an SnS-type monolayer of PbSnTe2 (Sn and Te above, Pb and Te below), in a form with the polar displacement along the diagonal, on its own relaxed lattice
functional: r²SCAN
remark: not checked against measurements
energy difference ΔE relative to the polar phase: 2.46 meV per 4-atom cell

an SnS-type monolayer of SiS, in a form with no polar shift, on the polar form's lattice
functional: r²SCAN
remark: not checked against measurements; the gap closes away from the polar form, so it's sensitive to the k-mesh; the gap closes, so it's sensitive to the k-mesh
energy difference ΔE relative to the polar phase: 1608.24 meV per 4-atom cell

SnS-type Janus monolayer PbSnS2 having Sn–S atoms on the top face and Pb–S atoms on the bottom face, 2×2 supercell search minimum, cell fixed to the polar form, space group P1
functional: r2SCAN+rVV10
remark: not checked against measurements; only roughly relaxed, and may have returned to the polar or another known form
energy difference ΔE relative to the polar phase: 0.00 meV per 4-atom cell
magnitude of the potential step across it: 0.89 V
distance between the top and bottom atomic planes: 2.92 Å

an SnS-type monolayer of SnS, at -2% biaxial strain, in a form that is relaxed from a start with the two planes slid opposite ways, and the metals close together between the chalcogens, on the polar form's lattice
functional: r²SCAN
remark: not checked against measurements
energy difference ΔE relative to the polar phase: 379.84 meV per 4-atom cell